formula  space group  case  functional  remark  result
monoclinic Hf5ScN6  C2/m  Se in dilute solid solution  DFT-r2SCAN  -  heat of solution of Se on N's site 1.56 eV; heat of solution of Se on N's site at saturation 4.17 eV; change of volume by one atom of Se on N's site 15.6 Å³
tetragonal Zn7Mg24CuTe32  P-42m  -  r²SCAN+rVV10  -  density 4.21 g/cm³; energy above competing phases 29 meV/atom; cohesive energy 3.04 eV/atom; states at Fermi level 0.00 per eV per atom
hexagonal Sb2Te  -  (0001) slab  rev-vdW-DF2  -  surface energy 0.2 J/m2
orthorhombic IrNiP  Pnma  -  DFT-r2SCAN  -  net magnetic moment 0.0 μB/atom
monoclinic ZnN6  P21/c  -  r²SCAN+rVV10  -  volume 13 Å³/atom
olivine-type Mn2SiS4  -  -  DFT-r2SCAN  -  largest atomic moment 4.34 μB; magnetisation 0.00 T; lead of parallel spins over the best other order -65 meV per magnetic atom
Hf16C5N3  R-3m  -  DFT-r2SCAN  -  bulk modulus 157 GPa
MgZn2Se3  Cc  -  G0W0 with the Wannier-Mott model (from r²SCAN)  with the binding by the Wannier-Mott model  calculated optical gap by G0W0 and the Bethe-Salpeter equation 3.27 eV; energy of the lowest direct exciton by G0W0 and the Bethe-Salpeter equation 3.27 eV
ZrMoC2  R-3m  -  DFT-r2SCAN  -  density 7.57 g/cm³; energy above competing phases 166 meV/atom; cohesive energy 7.06 eV/atom; states at Fermi level 0.46 per eV per atom
tetragonal Ni2Gd3Si2N3  I4/mmm  -  DFT-r2SCAN  the magnetic order is undecided  net magnetic moment 0.0 μB/atom
Fe3Co7  C2/m  (010) surface  RPBE  -  adsorption energy of H by RPBE -0.423 eV
Sr2ZnSn3  P63/mmc  -  DFT-r2SCAN  -  volume 30 Å³/atom
orthorhombic AlW3V4  Pmmm  (001) slab  DFT-r2SCAN  -  adsorption energy of whole H2O in r2SCAN -0.68 eV
La2Zr2O7  Fd-3m  (111) surface  r²SCAN+rVV10  -  surface energy 1.3 J/m2
Nb2Pt  P42/mnm  (201) surface  DFT-r2SCAN  -  work function 3.9 eV
hexagonal Hf3GaN2  P63/mmc  (10-12) slab  DFT-PBEsol  -  work function 3.5 eV